Relaxed structures from a DFT study of Ge on Ga's site at the As core of the 30° Shockley partial in GaAs (F-43m)

They can include metastable forms and reference structures, such as a clean host or a free molecule. Learned potentials proposed many of the starting structures, and made any amorphous part.

The defect in the dipole's cell (As288Ga287Ge, charge +1), relaxed in r2SCAN:
576
Lattice="21.4436 -19.6645 0.9696 20.3312 19.6645 -0.8532 0 0 16.0337" pbc="T T T"
As 12.495 9.407 -0.36
Ga 28.738 10.193 -0.29
As 17.197 6.132 -0.183
As 24.155 6.124 -0.153
Ga 19.518 6.941 -0.151
Ga 26.462 6.934 -0.207
As 19.491 9.394 -0.164
As 26.43 9.394 -0.211
Ga 14.831 10.216 -0.233
Ga 21.806 10.207 -0.159
As 14.857 12.676 -0.206
Ga 24.112 13.482 -0.151
As 21.916 2.853 -0.072
Ga 17.264 3.682 -0.118
Ga 24.222 3.669 -0.099
As 21.807 12.662 -0.123
Ga 17.188 13.488 -0.132
As 24.131 15.934 -0.075
Ga 22.031 0.4 0.045
As 17.25 15.944 -0.046
Ga 19.579 16.78 -0.019
As 12.97 -0.459 0.143
Ga 15.221 0.414 0.053
Ga 26.863 -2.861 0.237
Ga 13.02 -2.916 0.285
As 29.295 -6.938 0.401
As 31.644 -3.587 0.395
Ge 10.726 -6.287 0.473
Ga 31.624 -6.069 0.495
As 10.746 -3.877 0.48
As 8.387 -7.011 0.592
Ga 6.087 -2.893 0.722
Ga 33.999 -2.809 0.861
As 6.139 -0.424 0.861
Ga 3.898 0.447 0.968
As 41.223 -0.422 1.1
Ga 38.933 0.412 1.161
As 4.219 2.887 1.204
As 34.163 -0.366 1.279
Ga 6.582 3.685 1.266
As 6.638 6.142 1.368
Ga 34.489 3.743 1.506
As 34.527 6.188 1.537
Ga 8.982 6.93 1.557
Ga 11.329 10.254 1.617
As 11.429 2.807 1.683
As 32.19 2.992 1.675
As 13.691 6.13 1.721
Ga 29.907 6.979 1.671
As 29.887 9.424 1.7
As 9.59 -0.632 1.766
Ga 13.746 3.675 1.799
Ga 27.68 3.671 1.849
As 27.62 6.13 1.79
Ga 16.019 6.946 1.806
As 16.002 9.402 1.784
As 22.963 9.389 1.841
Ga 18.327 10.214 1.838
Ga 25.271 10.198 1.805
As 25.268 12.651 1.829
As 18.436 2.859 1.911
As 25.382 2.853 1.909
Ga 20.749 3.672 1.92
As 20.682 6.124 1.861
Ga 22.994 6.935 1.852
As 18.341 12.67 1.874
Ga 20.659 13.489 1.893
As 23.221 -0.421 2.047
As 30.043 -0.412 1.954
Ga 25.522 0.399 2.008
As 20.707 15.944 1.977
Ga 23.018 16.779 1.96
As 16.281 -0.411 2.115
Ga 11.771 0.397 2.079
Ga 18.582 0.412 2.069
As 18.729 -16.788 2.209
Ga 21.04 -15.956 2.176
As 21.045 -3.685 2.19
Ga 16.422 -2.86 2.216
Ga 23.36 -2.871 2.192
As 21.106 -13.502 2.251
Ga 16.5 -12.673 2.312
Ga 23.426 -12.683 2.261
As 16.505 -10.221 2.336
As 23.449 -10.227 2.289
Ga 18.815 -9.405 2.29
Ga 25.775 -9.415 2.332
As 18.791 -6.953 2.274
As 25.768 -6.959 2.306
Ga 14.181 -6.141 2.338
Ga 21.105 -6.137 2.257
As 14.122 -3.695 2.313
As 28.053 -3.681 2.284
Ga 30.374 -2.825 2.321
Ga 28.094 -6.137 2.378
Ga 9.534 -3.007 2.442
Ga 32.17 0.651 2.377
As 30.45 -10.26 2.484
Ga 11.868 -9.471 2.452
As 11.864 -6.999 2.499
As 32.794 -6.935 2.535
Ga 7.23 -6.183 2.645
As 7.234 -3.747 2.676
Ga 35.136 -6.15 2.757
As 35.19 -3.692 2.843
Ga 7.49 0.412 2.751
Ga 37.545 -2.889 2.937
As 2.831 -0.422 2.977
Ga 0.545 0.423 3.037
As 37.79 -0.435 3.147
Ga 35.506 0.365 3.244
As 7.798 2.824 3.259
As 35.616 2.856 3.461
Ga 10.171 3.587 3.609
As 10.165 6.071 3.594
Ga 33.375 6.99 3.557
As 12.496 9.405 3.649
Ga 31.083 3.841 3.689
As 31.049 6.258 3.68
Ga 12.494 6.932 3.7
Ga 28.73 10.214 3.726
As 14.93 2.857 3.847
As 28.841 2.857 3.841
As 17.192 6.127 3.826
Ga 26.463 6.941 3.8
As 19.492 9.394 3.843
As 26.428 9.395 3.798
Ga 14.828 10.221 3.776
Ga 21.808 10.21 3.85
As 14.848 12.683 3.806
As 21.918 2.853 3.933
Ga 17.258 3.674 3.895
Ga 24.221 3.667 3.908
As 24.159 6.122 3.854
Ga 19.515 6.939 3.858
As 21.82 12.667 3.882
Ga 17.179 13.49 3.881
Ga 24.131 13.49 3.858
As 24.174 15.948 3.932
Ga 22.065 0.402 4.042
Ga 28.914 0.375 3.979
As 17.232 15.945 3.974
Ga 19.558 16.777 3.995
As 19.769 -0.417 4.064
As 26.628 -0.425 4.057
Ga 15.063 0.416 4.089
As 22.183 -16.781 4.173
Ga 17.577 -15.964 4.231
Ga 24.511 -15.95 4.184
As 17.579 -3.687 4.218
As 24.532 -3.693 4.22
Ga 19.884 -2.867 4.185
As 12.736 -0.429 4.202
As 17.639 -13.504 4.299
As 24.583 -13.496 4.268
Ga 19.949 -12.683 4.264
Ga 26.916 -12.685 4.331
As 19.965 -10.226 4.292
Ga 15.351 -9.412 4.348
Ga 22.283 -9.41 4.289
As 15.318 -6.963 4.338
As 22.265 -6.956 4.271
Ga 17.63 -6.138 4.275
Ga 24.588 -6.146 4.295
Ga 12.946 -2.873 4.307
Ga 26.851 -2.869 4.253
As 13.046 -10.23 4.435
As 26.951 -10.225 4.351
As 29.299 -6.935 4.409
As 31.66 -3.585 4.399
Ga 29.286 -9.408 4.46
Ga 10.645 -6.121 4.508
Ga 31.63 -6.068 4.501
As 10.64 -3.651 4.513
As 8.377 -6.999 4.615
Ga 6.155 -2.893 4.736
As 6.412 -0.435 4.822
Ga 34.04 -2.846 4.854
Ga 4.083 0.421 4.94
Ga 32.256 0.647 4.86
As 41.151 -0.423 5.129
Ga 38.863 0.416 5.203
As 4.247 2.876 5.202
As 34.38 -0.432 5.275
Ga 6.596 3.678 5.26
As 6.648 6.138 5.364
Ga 34.508 3.755 5.483
As 34.531 6.199 5.542
As 32.228 2.974 5.637
Ga 8.987 6.93 5.558
Ga 11.33 10.256 5.625
As 11.387 2.789 5.715
As 13.679 6.116 5.735
Ga 29.9 6.998 5.71
As 29.887 9.437 5.716
Ga 13.726 3.654 5.816
Ga 27.67 3.677 5.827
As 27.615 6.134 5.798
Ga 16.012 6.938 5.814
As 15.999 9.396 5.79
As 22.959 9.385 5.85
Ga 18.326 10.209 5.844
Ga 25.265 10.195 5.815
As 30.244 -0.354 5.948
As 18.441 2.859 5.916
As 25.375 2.852 5.919
Ga 20.752 3.671 5.927
As 20.682 6.123 5.868
Ga 22.994 6.932 5.857
As 25.253 12.645 5.851
As 18.345 12.665 5.877
Ga 20.663 13.488 5.895
Ga 18.599 0.411 6.041
Ga 25.484 0.398 6.047
As 20.714 15.944 5.975
Ga 23.026 16.784 5.954
As 16.306 -0.417 6.061
As 23.193 -0.425 6.075
As 18.714 -16.785 6.222
Ga 21.03 -15.954 6.188
As 21.04 -3.687 6.204
Ga 16.416 -2.867 6.211
Ga 23.353 -2.874 6.204
As 21.1 -13.498 6.261
Ga 16.502 -12.665 6.317
Ga 23.42 -12.675 6.271
As 16.5 -10.214 6.347
As 23.449 -10.22 6.298
Ga 18.811 -9.403 6.301
Ga 25.777 -9.407 6.343
As 18.781 -6.951 6.285
As 25.775 -6.949 6.314
Ga 14.161 -6.154 6.347
Ga 21.097 -6.139 6.268
As 14.122 -3.704 6.287
As 28.076 -3.662 6.289
Ga 30.402 -2.787 6.319
Ga 11.626 0.392 6.275
Ga 11.87 -9.446 6.443
As 11.866 -7.002 6.434
Ga 28.105 -6.123 6.384
As 30.452 -10.259 6.49
As 32.791 -6.933 6.546
Ga 7.217 -6.209 6.644
Ga 9.514 -2.999 6.638
As 7.22 -3.771 6.72
Ga 35.131 -6.147 6.777
As 35.175 -3.688 6.879
As 2.868 -0.415 6.916
Ga 37.524 -2.876 6.958
Ga 0.577 0.424 6.993
Ga 7.347 0.442 6.951
As 37.704 -0.416 7.203
As 9.514 -0.607 7.258
Ga 35.409 0.446 7.334
As 7.758 2.858 7.288
As 35.598 2.907 7.48
Ga 10.148 3.608 7.631
As 10.156 6.085 7.606
Ga 33.368 6.994 7.567
Ga 31.085 3.723 7.674
As 31.068 6.178 7.676
Ga 12.491 6.937 7.709
As 12.496 9.409 7.657
Ga 28.716 10.22 7.729
As 28.813 2.881 7.838
As 17.197 6.134 7.833
Ga 26.455 6.931 7.81
As 26.423 9.384 7.806
Ga 14.832 10.217 7.784
As 14.858 12.677 7.811
Ga 29.001 0.436 7.912
As 21.914 2.85 7.945
As 14.951 2.856 7.853
Ga 17.265 3.685 7.899
Ga 24.219 3.666 7.918
As 24.15 6.119 7.864
Ga 19.518 6.942 7.865
As 19.489 9.395 7.853
Ga 21.804 10.207 7.858
As 21.803 12.661 7.895
Ga 17.189 13.489 7.885
Ga 24.109 13.48 7.867
As 24.133 15.933 7.943
As 26.7 -0.413 8.033
As 17.25 15.944 7.97
Ga 19.579 16.78 7.998
As 19.726 -0.415 8.082
Ga 15.219 0.42 8.07
Ga 22.029 0.398 8.062
As 22.191 -16.782 8.172
Ga 17.577 -15.957 8.247
Ga 24.519 -15.952 8.182
As 17.563 -3.683 8.228
As 24.542 -3.686 8.225
Ga 19.87 -2.865 8.194
As 12.972 -0.451 8.159
As 17.635 -13.498 8.31
As 24.587 -13.498 8.268
Ga 19.947 -12.68 8.275
Ga 26.921 -12.694 8.333
As 19.966 -10.224 8.301
Ga 22.283 -9.408 8.299
As 22.268 -6.953 8.278
Ga 17.619 -6.135 8.289
Ga 24.591 -6.141 8.301
Ga 12.988 -2.909 8.304
Ga 26.862 -2.861 8.253
As 13.025 -10.218 8.447
As 26.952 -10.231 8.356
Ga 15.335 -9.409 8.36
As 15.31 -6.957 8.352
As 29.295 -6.938 8.418
As 31.644 -3.587 8.411
Ga 29.285 -9.411 8.467
Ga 10.723 -6.299 8.488
Ga 31.624 -6.068 8.511
As 10.758 -3.892 8.495
As 8.39 -7.01 8.613
Ga 6.091 -2.894 8.74
Ga 33.999 -2.808 8.877
As 6.136 -0.422 8.879
Ga 3.897 0.447 8.985
As 41.223 -0.422 9.117
Ga 38.933 0.413 9.177
As 4.218 2.888 9.221
As 34.163 -0.365 9.295
Ga 6.578 3.691 9.284
As 6.637 6.146 9.386
Ga 34.487 3.749 9.523
As 34.523 6.195 9.554
Ga 8.982 6.931 9.574
Ga 11.33 10.255 9.634
As 11.429 2.813 9.7
As 32.19 2.993 9.69
As 13.691 6.133 9.739
Ga 29.905 6.988 9.686
As 29.889 9.43 9.707
As 9.582 -0.614 9.782
Ga 13.746 3.679 9.815
As 27.62 6.129 9.805
Ga 16.02 6.948 9.822
As 16.003 9.403 9.802
Ga 25.267 10.199 9.818
As 18.435 2.858 9.927
As 25.382 2.852 9.926
Ga 20.748 3.671 9.936
Ga 27.679 3.672 9.865
As 20.68 6.123 9.878
Ga 22.992 6.934 9.868
As 22.96 9.387 9.858
Ga 18.328 10.214 9.855
As 18.342 12.67 9.892
As 25.26 12.652 9.851
Ga 20.66 13.489 9.911
As 30.043 -0.411 9.971
Ga 25.521 0.399 10.025
As 20.707 15.944 9.994
Ga 23.019 16.778 9.975
As 16.281 -0.412 10.129
As 23.22 -0.422 10.064
Ga 11.767 0.403 10.09
Ga 18.581 0.411 10.086
As 18.729 -16.787 10.225
Ga 21.04 -15.956 10.192
As 21.044 -3.685 10.206
Ga 16.414 -2.862 10.232
Ga 23.358 -2.872 10.208
As 21.105 -13.501 10.267
Ga 16.496 -12.668 10.329
Ga 23.425 -12.683 10.277
As 23.449 -10.227 10.305
Ga 18.81 -9.404 10.308
Ga 25.775 -9.415 10.349
As 18.784 -6.951 10.291
As 25.767 -6.959 10.322
Ga 21.1 -6.137 10.274
As 14.12 -3.7 10.32
As 28.053 -3.681 10.301
Ga 30.374 -2.824 10.337
As 16.499 -10.217 10.352
Ga 14.156 -6.151 10.367
Ga 28.094 -6.137 10.394
Ga 9.548 -3 10.418
Ga 32.17 0.651 10.391
As 30.451 -10.258 10.501
Ga 11.87 -9.443 10.482
As 11.862 -6.998 10.518
As 32.795 -6.935 10.552
Ga 7.224 -6.197 10.623
As 7.247 -3.754 10.686
Ga 35.137 -6.15 10.773
Ga 7.491 0.421 10.763
As 35.191 -3.692 10.859
Ga 37.545 -2.889 10.954
As 2.831 -0.423 10.994
Ga 0.545 0.423 11.054
As 37.79 -0.436 11.163
Ga 35.507 0.365 11.26
As 7.795 2.831 11.275
As 35.616 2.856 11.475
Ga 10.169 3.589 11.625
As 10.165 6.072 11.612
Ga 33.375 6.989 11.581
Ga 31.083 3.84 11.705
As 31.049 6.257 11.693
Ga 12.494 6.933 11.717
As 12.496 9.406 11.667
Ga 28.729 10.213 11.726
As 17.192 6.127 11.843
Ga 26.463 6.94 11.814
As 26.428 9.394 11.811
Ga 14.828 10.221 11.794
As 14.848 12.683 11.823
As 14.93 2.857 11.863
As 28.841 2.857 11.857
Ga 17.257 3.674 11.911
Ga 24.221 3.667 11.924
As 24.158 6.122 11.87
Ga 19.515 6.939 11.875
As 19.492 9.394 11.861
Ga 21.808 10.21 11.867
As 21.821 12.667 11.904
Ga 17.179 13.489 11.899
Ga 24.133 13.49 11.874
As 24.176 15.948 11.947
Ga 28.914 0.375 11.996
As 21.918 2.852 11.95
As 17.233 15.945 11.991
Ga 19.559 16.777 12.012
As 19.769 -0.417 12.08
As 26.628 -0.425 12.073
Ga 15.064 0.416 12.102
Ga 22.065 0.402 12.059
As 22.182 -16.781 12.19
Ga 17.577 -15.964 12.247
Ga 24.51 -15.95 12.201
As 17.58 -3.688 12.232
As 24.532 -3.694 12.236
Ga 19.885 -2.867 12.201
As 12.737 -0.43 12.212
As 17.639 -13.504 12.314
As 24.583 -13.496 12.285
Ga 19.949 -12.683 12.28
Ga 26.916 -12.685 12.349
As 19.965 -10.226 12.307
Ga 22.283 -9.41 12.306
As 22.266 -6.956 12.286
Ga 17.632 -6.138 12.299
Ga 24.588 -6.146 12.311
Ga 12.946 -2.874 12.307
Ga 26.851 -2.869 12.27
As 26.951 -10.224 12.368
Ga 15.351 -9.413 12.37
As 15.32 -6.963 12.359
As 29.299 -6.935 12.425
As 31.66 -3.585 12.416
As 13.046 -10.231 12.457
Ga 29.286 -9.407 12.477
Ga 10.646 -6.123 12.488
Ga 31.63 -6.068 12.517
As 10.64 -3.653 12.509
As 8.378 -7 12.609
Ga 6.158 -2.895 12.731
As 6.414 -0.436 12.833
Ga 34.04 -2.847 12.87
Ga 32.256 0.645 12.877
Ga 4.085 0.421 12.956
As 41.152 -0.423 13.147
Ga 38.863 0.415 13.22
As 4.248 2.875 13.219
As 34.38 -0.432 13.291
Ga 6.596 3.677 13.278
As 6.647 6.137 13.383
Ga 34.511 3.748 13.5
As 34.536 6.191 13.559
Ga 8.987 6.93 13.575
Ga 11.329 10.256 13.642
As 11.386 2.784 13.732
As 32.228 2.972 13.653
Ga 29.901 6.987 13.724
As 29.884 9.429 13.721
Ga 13.726 3.651 13.833
Ga 27.67 3.675 13.844
As 13.678 6.113 13.752
As 27.614 6.133 13.813
Ga 16.011 6.937 13.831
As 15.999 9.395 13.807
Ga 25.27 10.194 13.826
As 18.441 2.859 13.933
As 25.375 2.852 13.935
Ga 20.753 3.672 13.944
As 20.684 6.124 13.885
Ga 22.996 6.933 13.873
As 22.962 9.387 13.867
Ga 18.326 10.208 13.862
As 25.264 12.645 13.872
As 18.344 12.664 13.896
Ga 20.662 13.488 13.913
As 30.244 -0.354 13.964
As 20.715 15.944 13.992
Ga 23.027 16.785 13.968
As 16.307 -0.417 14.076
As 23.194 -0.424 14.092
Ga 18.601 0.411 14.058
Ga 25.485 0.398 14.064
As 18.715 -16.786 14.238
Ga 21.03 -15.954 14.204
As 21.042 -3.686 14.221
Ga 16.425 -2.865 14.225
Ga 23.355 -2.874 14.221
As 21.101 -13.499 14.277
Ga 16.506 -12.671 14.335
Ga 23.421 -12.676 14.288
As 23.45 -10.221 14.314
Ga 18.817 -9.405 14.318
As 18.79 -6.952 14.303
As 25.776 -6.949 14.331
Ga 21.104 -6.138 14.285
As 14.126 -3.702 14.293
As 28.077 -3.662 14.305
Ga 30.403 -2.788 14.336
Ga 11.63 0.385 14.285
As 16.507 -10.219 14.363
Ga 25.778 -9.407 14.36
Ga 14.185 -6.145 14.374
Ga 28.106 -6.123 14.401
As 30.452 -10.26 14.507
Ga 11.868 -9.475 14.472
As 11.862 -7.006 14.451
As 32.791 -6.934 14.563
Ga 7.226 -6.198 14.621
Ga 9.503 -3.008 14.614
As 7.212 -3.767 14.731
Ga 35.131 -6.147 14.794
As 35.175 -3.689 14.896
As 2.87 -0.414 14.932
Ga 37.524 -2.878 14.975
Ga 0.578 0.423 15.01
Ga 7.35 0.43 14.963
As 37.705 -0.418 15.22
As 9.521 -0.626 15.272
As 7.761 2.848 15.304
Ga 35.41 0.442 15.351
As 35.6 2.901 15.497
Ga 10.149 3.605 15.648
As 10.156 6.082 15.623
Ga 33.373 6.977 15.583
Ga 31.086 3.718 15.691
As 31.069 6.174 15.693
Ga 12.49 6.935 15.725
Ga 29.001 0.435 15.929
As 14.949 2.851 15.87
As 28.813 2.88 15.855
As 26.701 -0.413 16.05
As 19.727 -0.413 16.098
As 22.191 -16.782 16.189
Ga 24.519 -15.953 16.199
As 17.566 -3.682 16.244
As 24.543 -3.686 16.242
Ga 19.874 -2.863 16.211
Ga 17.578 -15.96 16.264
As 17.639 -13.502 16.327
As 24.587 -13.499 16.285
Ga 19.95 -12.682 16.292
As 19.97 -10.226 16.318
Ga 22.287 -9.408 16.316
As 22.273 -6.954 16.295
Ga 17.634 -6.134 16.305
Ga 24.595 -6.14 16.318
Ga 26.922 -12.696 16.351
As 26.952 -10.232 16.374
Ga 15.349 -9.419 16.376
As 15.324 -6.964 16.368
As 13.038 -10.231 16.463
Ga 29.285 -9.412 16.484
